First-principles data

Crystal, System, Functional, Remark, Result
"initially bare Mo(110), then modified (added S: 3.6 per nm²)", "recoil ejection of S from the surface, kick along the outward normal to the S atom, which has 4 S-Mo bonds to the surface and is outermost, 0.84 nm² cell at 0 K", r2SCAN molecular dynamics, this method missed its lab check on differences between elements' cohesive energies, critical recoil energy 6.87 eV; ratio of the threshold recoil energy Tth to the fixed-atom removal energy E_rem 1.04
"α-Al₂O₃(0001) originally bare, then O → 2 F substitution at 5.1 per nm²", "recoil ejection of AlF from the surface, collective outward-normal kick to AlF, 2 Al-O and 2 Al-F surface bonds, Al 1.15 Å below the highest atom, 1.37 nm² cell, 0 K", r2SCAN molecular dynamics, "not checked against measurements; may be off, as the trajectory didn't conserve energy well; the threshold for a recoil of one of its atoms alone could be quite different", threshold recoil energy at which the Al leaves as AlF₃ 7.46 eV
"hydroxylated monoclinic HfO2(001), with 7.6 bridging OH per nm², then modified (added HF: 0.9 per nm²)", "recoil ejection of HfF from the surface, HfF recoiling as a unit along the outward normal, bound to the surface by 6 Hf–O bonds, its Hf initially 1.90 Å below the uppermost atom, 1.06 nm² supercell at 0 K", r2SCAN molecular dynamics, "not checked against measurements; it probably comes clear as an ion, and the cost of making it neutral is counted; may be off, as the trajectory didn't conserve energy well; it passes close to another atom; the threshold for a recoil of one of its atoms alone could be quite different", threshold recoil energy at which the Hf leaves as HfFO(OH)₂ 17.7 eV
"Si₃N₄ (β phase) (101̄0), bare prior to replacing 2 N with 3 O (3.0 per square nanometre)", "recoil ejection of SiO from the surface, outward normal kick, whole SiO moiety with shared ligands, anchored by 1 Si-N, 2 Si-O and 1 O-Si bonds, Si 1.04 Å below the highest atom, 1.32 nm² cell, 0 K", r2SCAN molecular dynamics, not checked against measurements; it probably has to squeeze past another atom; the threshold for a recoil of one of its atoms alone could be quite different, critical recoil energy 20.3 eV; ratio of the threshold recoil energy Tth to the fixed-atom removal energy E_rem 1.32
clean Cu(111) surface after addition of 4.6 I/nm², "recoil ejection of I from the surface, iodine at the very top of the slab, attached through 3 I–Cu bonds, recoiling perpendicularly outward, 0 K, 0.66 nm² cell", r2SCAN molecular dynamics, this method missed its lab check on differences between elements' cohesive energies, critical recoil energy 3.07 eV; ratio of the threshold recoil energy Tth to the fixed-atom removal energy E_rem 1.08
F/Ge(100) at a coverage of 1.6 nm⁻² (substrate initially bare with p(2×2) buckled dimers), "recoil ejection of F from the surface, outward normal impulse on an outermost fluorine atom bound to 1 surface germanium atom, 1.28 nm² simulation cell at 0 K", r2SCAN molecular dynamics, this method missed its lab check on differences between elements' cohesive energies, critical recoil energy 5.06 eV; ratio of the threshold recoil energy Tth to the fixed-atom removal energy E_rem 1.05
clean Al(111) surface after addition of 3.6 H/nm², "recoil ejection of AlH from the surface, AlH recoiling as a unit along the outward normal, bound to the surface by 6 Al–Al bonds, its Al initially 1.61 Å below the uppermost atom, 0.83 nm² supercell at 0 K", r2SCAN molecular dynamics, this method missed its lab check on differences between elements' cohesive energies, critical recoil energy 3.54 eV; ratio of the threshold recoil energy Tth to the fixed-atom removal energy E_rem 1.12
"bare tetragonal SrTiO3(001), TiO2-ended", "recoil ejection of Sr from the surface, 1.21 nm² slab at 0 K, Sr launched along the outward normal from 1.85 Å below the top atom, 12 bonds to substrate O", r2SCAN molecular dynamics, not checked against measurements; it probably has to squeeze past another atom, critical recoil energy 21.2 eV; ratio of the threshold recoil energy Tth to the fixed-atom removal energy E_rem 1.94
α-cristobalite SiO2(101) with 4.9 Cl per nm², "recoil ejection of Si from the surface, kick along the outward normal to the Si atom, which has 4 Si-O bonds to the surface and lies 3.37 Å below the highest atom, 1.63 nm² cell at 0 K", r2SCAN molecular dynamics, not checked against measurements; it probably has to squeeze past another atom, threshold recoil energy at which the Si leaves as SiCl₂ 27.1 eV
"monolayer of MoS2, then modified (added O: 5.7 per nm²)", "recoil ejection of SO3 from the surface, kick along the outward normal to the group SO3 as a whole with ligands that it shared with its neighbours, which has 1 S-Mo, 1 S-O and 1 O-Mo bonds to the surface and whose S lies 1.18 Å below the highest atom, 1.40 nm² cell at 0 K", r2SCAN molecular dynamics, "not checked against measurements; may be off, as the trajectory didn't conserve energy well; the threshold for a recoil of one of its atoms alone could be quite different", critical recoil energy 3.70 eV; ratio of the threshold recoil energy Tth to the fixed-atom removal energy E_rem 0.66
In₀.₅Ga₀.₅As(110) surface without adsorbates, "recoil ejection of As from the surface, kick along the outward normal to As, 2 As-Ga and 1 As-In bonds to the surface, 0.18 Å below the highest atom, 1.46 nm² cell at 0 K", r2SCAN molecular dynamics, "not checked against measurements; a weaker kick sends it skimming sideways, and might free it in the end", critical recoil energy 7.39 eV; ratio of the threshold recoil energy Tth to the fixed-atom removal energy E_rem 1.34
Br/Si(100) at a coverage of 1.7 nm⁻² (substrate initially bare with p(2×2) buckled dimers), "recoil ejection of Br from the surface, outward normal impulse on an outermost bromine atom bound to 1 surface silicon atom, 1.18 nm² simulation cell at 0 K", r2SCAN molecular dynamics, this method missed its lab check on differences between elements' cohesive energies, critical recoil energy 4.76 eV; ratio of the threshold recoil energy Tth to the fixed-atom removal energy E_rem 1.31